Computed values

Task: estimate the revPBE0+SOC result for Sn2Ge3SeTe4 (space group R3m) (-1.6% biaxial strain in the (11-20) plane).
Answer: computed smallest direct gap 0.884 eV

Q: What does PBE0+SOC give for BiGaF6 (space group R-3, no. 148) (under biaxial strain of -1% in the (11-20) plane)?
A: The volume is 16.1 Å³/atom.

Task: estimate the LAK result for TiHfNiAu (space group P4mm, no. 99).
Answer: volume 17.1 Å³/atom

Task: estimate the rev-vdW-DF2 result for PtTiGa (space group P63/mmc) (remark: doubtful: it includes the strain energy of another functional's geometry).
Answer: formation energy -0.50 eV/atom

Task: estimate the PBEsol result for inverse perovskite Ba3PbO (space group Pm-3m).
Answer: bulk modulus 40 GPa

Task: estimate the PBEsol result for Ca6AlPbO2 (space group Fm-3m, no. 225).
Answer: formation energy -1.47 eV/atom

Q: What does HSE06 give for HfIrCuSn (space group I-4m2, no. 119)?
A: The computed smallest direct gap is 1.395 eV.

Q: What does LAK give for NiPd2Zn (space group Fm-3m, no. 225) (at the lattice parameters of NiAu2Zn)?
A: The net magnetic moment is 0.24 μB/atom.

Task: estimate the rVV10 result for ZnGa2SnO6 (space group P-3m1, no. 164) (remark: doubtful: two programs disagree under rVV10).
Answer: elastic constant C33 65.44 GPa

Task: estimate the HSE06 result for Mn3ZnC (space group Pm-3m, no. 221).
Answer: volume 13.5 Å³/atom

Q: What does optB88-vdW give for AgZn2Ga (space group R3m, no. 160)?
A: The computed band gap is 0.00 eV.

Task: estimate the optB88-vdW result for AgAu3Al4 (space group I4mm, no. 107) (remark: doubtful: it includes the strain energy of another functional's geometry).
Answer: formation energy -0.32 eV/atom

Q: What does vdW-DF-C09 give for BaTiP2S8 (space group P-3)?
A: The volume is 20.9 Å³/atom.

Q: What does PBEsol give for YPdCu2 (space group Fm-3m, no. 225)?
A: The formation energy is -0.31 eV/atom.

Q: What does optB88-vdW give for Sr4Zn2SbAsBi2 (space group Cm, no. 8) (remark: doubtful: it includes the strain energy of another functional's geometry)?
A: The formation energy is -0.84 eV/atom.

Q: What does optPBE-vdW give for BaMgGa2Al (space group I-4m2)?
A: The density of states within about 0.2 eV of the Fermi level is 0.374 states/eV per atom.